Calculated properties

Compound	Symmetry	Method	Net moment [μB/atom]
Cu2MnO4	I4_1/amd	r2SCAN+U	0.00
Sc5Co4Ag	P4/mmm	r2SCAN	0.00
Tl2CrUS4	P2/m	r2SCAN	0.75
La4IrO7	C2/m	r2SCAN	0.03
MnSn3S6	P2_1/m	r2SCAN	0.00
YNbFe4	F-43m	r2SCAN	1.20
Y5Ni2Si	I4/mcm	r2SCAN	0.00
LuCoGe	Pnma	r2SCAN	0.00